Calculated properties

According to r2SCAN+rVV10, the reaction SiHCl* → SiCl* + H* (decomposition of an adsorbed fragment; the group's H moves to a surface Ge atom that is two bonds from its site) bridging the two atoms of one dimer (Ge and Ge) on otherwise clean Si(001)-2×1 with a top layer of Ge (2.36 nm² cell) (remark: its k-points omit Γ, so the gap may be too wide) has a calculated electronic gap of the thin slab model with its surface states prior to the reaction step of 0.74 eV, a calculated energy gap of the thin slab including surface states at the reaction's saddle point of 0.69 eV and a calculated electronic gap of the thin slab model with its surface states after reaction and before any product desorbs of 0.53 eV. At the HSE06-D3(BJ)//r2SCAN+rVV10 level, the reaction O-H* + AlMe2Cl → O-AlMe2* + HCl (first ligand exchange) on α-cristobalite SiO2(101) with 4.9 single silanols per nm² (1.63 nm² cell) shows a calculated electronic gap of the thin slab model with its surface states prior to the reaction step of 7.75 eV, a vacuum-referenced highest occupied level of the unreacted slab of -9.19 eV, a lowest unoccupied eigenvalue of the slab prior to the step (E_vac = 0) of -1.44 eV, a calculated energy gap of the reacted thin slab including surface states once any gaseous product has left of 5.66 eV, a slab HOMO energy vs. vacuum after reaction (any gas-phase product removed) of -7.12 eV and a post-reaction slab LUMO (vs. vacuum, any volatile product removed) of -1.46 eV. According to HSE06-D3(BJ)//r2SCAN+rVV10, the etch step (*Si)2(*SiF)SiF + F2(g) → (*Si)(*SiF)SiF2 + *SiF (F2 breaking the Si-Si back bond; doped with P; P in place of a subsurface Si, two bonds from the site) on F-terminated Si(100)-(2×1) (one F per dimer atom) (1.18 nm² cell) (remark: a state is metallic, and so sensitive to the k-mesh; for very heavy doping, and the dopant's effect is uncertain by about 0.1 eV; its electronic state is in doubt; its k-points omit Γ, so the gap may be too wide) has a calculated thin-slab E_gap incl. surface states after reaction and desorption of any volatile product of 0.15 eV, a slab HOMO energy vs. vacuum after reaction, with any gas-phase product removed of -5.45 eV and an E_LUMO of the reacted slab (E_vac = 0, any gas product removed) of -5.30 eV. According to HSE06-D3(BJ)//r2SCAN+rVV10, the etch step (*N)2Si(OH)2 + H2O(g) → (*N)Si(OH)3 + *NH (H2O breaking the Si-N back bond, with a neighbouring group of the surface as the proton's relay; once the site has reacted with 1 H2O) on a-Si3N4 surface at coverages of 4.3 nm⁻² for NH2 and 4.3 nm⁻² for NH (at the Si that starts bonded to O at 1.63, O at 1.66, N at 1.75 and N at 1.79 Å, whose 1.75 Å bond breaks, 1.16 nm² cell) (remark: one patch of a glass that a learned potential made; one site of one small amorphous model; the surface is metastable, as it has a lower form) has a calculated thin-slab bandgap (before the etch step, surface states included) of 4.63 eV, a vacuum-aligned HOMO level of the starting slab of -5.60 eV and a vacuum-referenced lowest unoccupied eigenvalue of the slab prior to the step of -0.97 eV. At the HSE06-D3(BJ)//r2SCAN+rVV10 level, the etch step (*Ge)SiCl3 + HF(g) + H2O(g) → *GeH + H2O(g) + SiCl3F(g) (HF breaking the last Si-Ge back bond, with H2O as the proton's relay) on Ge(111) with a single hydrogen atom chemisorbed on each first-layer germanium atom (1.25 nm² cell) (remark: its k-points omit Γ, so the gap may be too wide) shows a calculated thin-slab bandgap (before the etch step, surface states included) of 1.82 eV, a vacuum-aligned HOMO level of the starting slab of -5.17 eV, a vacuum-referenced lowest unoccupied eigenvalue of the slab prior to the step of -3.35 eV, a calculated thin-slab E_gap incl. surface states after reaction and desorption of any volatile product of 1.82 eV, a slab HOMO energy vs. vacuum after reaction, with any gas-phase product removed of -4.86 eV and an E_LUMO of the reacted slab (E_vac = 0, any gas product removed) of -3.04 eV. At the HSE06-D3(BJ)//r2SCAN+rVV10 level, the reaction O-H* + O-Ta(OH)4* → (O)2Ta(OH)3* + H2O (condensation; following O-H* + TaCl5 → O-TaCl4* + HCl and then O-TaCl4* + H2O → O-TaCl3(OH)* + HCl and then O-TaCl3(OH)* + H2O → O-TaCl2(OH)2* + HCl and then O-TaCl2(OH)2* + H2O → O-TaCl(OH)3* + HCl and then O-TaCl(OH)3* + H2O → O-Ta(OH)4* + HCl; the grafted Ta is bonded to one O and two OH of the surface) on hydroxylated α-Al2O3(0001) slab carrying 15.3 bridging OH groups per square nanometre (1.37 nm² cell) shows a calculated electronic gap of the thin slab model with its surface states prior to the reaction step of 5.92 eV, a vacuum-referenced highest occupied level of the unreacted slab of -6.89 eV, a lowest unoccupied eigenvalue of the slab prior to the step (E_vac = 0) of -0.97 eV, a calculated energy gap of the thin slab including surface states at the reaction's saddle point of 5.96 eV, a calculated energy gap of the reacted thin slab including surface states once any gaseous product has left of 5.73 eV and a slab HOMO energy vs. vacuum after reaction (any gas-phase product removed) of -6.67 eV.